Simulation summary

Compound & Case & Functional & Remark & Result \\
\hline
Ni(cyclo[CCHCHCHCH]) adsorbed on Si-terminated NiSi2(111) & - & optB88-vdW//rev-vdW-DF2 & the same calculation in rev-vdW-DF2 missed its lab check; some starts fell apart, so it may be short-lived & formation energy (against Ni(s), CH4(g) and H2(g)) 5.00 eV \\
interstitial O in amorphous In-Ga-Zn oxide (In:Ga:Zn = 10:1:1) & at a site where it rests at charge 0 as a peroxide ion, with O bonded to In at 2.29 Å, In at 2.37 Å, and O bonded to Zn at 2.07 Å, In at 2.18 Å, In at 2.30 Å, Fermi level at the conduction band minimum, against ½O2 & HISS & a learned potential made the glass; not checked against measurements, and a related check on crystals missed; one site in one model & formation energy (charge 0) 1.10 eV; formation energy (charge -2) -1.07 eV \\
a-HfO$_{2}$/a-In$_{3}$GaZn$_{2}$O$_{8}$ interface with a nearby oxygen vacancy & site in the amorphous HfO$_{2}$ film, 3.4 Å off interface 1, CN = 3 (Hf), electron chemical potential at the a-In$_{3}$GaZn$_{2}$O$_{8}$ VBM, with respect to O$_{2}$ molecules & DFT-r2SCAN & one site in one model; the defect moves or rebonds away from this site; not converged with the cell's size; a lower structure may be missing; not checked against measurements & formation energy (charge +2) 0.89 eV \\
adsorbed cyclo[CH$_{2}$CH$_{2}$CHCHCH] on the Al-terminated Al$_{3}$Ta(110) surface & - & r2SCAN+rVV10//rev-vdW-DF2 & the same calculation in rev-vdW-DF2 missed its lab check & formation energy (against CH4(g) and H2(g)) 5.01 eV \\
SiCl$_{2}$CH$_{2}$CHCH$_{2}$/PtSi(011), Si-terminated, axes b < a < c & - & optB88-vdW//rev-vdW-DF2 & the same calculation in rev-vdW-DF2 missed its lab check & formation energy (against CH4(g), SiH4(g), HCl(g) and H2(g)) -0.88 eV \\
Ti(N(CH3)2)2(C2H5)Cl adsorbed on Al-terminated Al3Ti(110) & - & optB88-vdW//rev-vdW-DF2 & the same calculation in rev-vdW-DF2 missed its lab check & formation energy (against Ti(s), CH4(g), NH3(g), HCl(g) and H2(g)) 0.52 eV \\
N_O in amorphous In-Ga-Zn-O (In:Ga:Zn = 2:1:3) & O site with bond lengths of 1.98, 2.08 Å (O–Zn) and 2.17, 2.22 Å (O–In) before defect formation, ε$_{F}$ at the CBM, μ = ½E(N$_{2}$) and ½E(O$_{2}$) & DD-PBE0 & a learned potential made the glass; not checked against measurements, and a related check on crystals missed; one site in one model & formation energy (charge +1) 6.17 eV; formation energy (charge -1) 3.84 eV \\
interstitial F in amorphous Ga-Zn-O with an Ga/Zn atomic ratio of 1/1 & fluoride site at q = -1, F–Zn bond lengths 1.96 and 2.09 Å, Fermi level at the CBM, referenced to ½F$_{2}$ & DD-PBE0 & a learned potential made the glass; not checked against measurements; one site in one model & formation energy (charge -1) -4.07 eV \\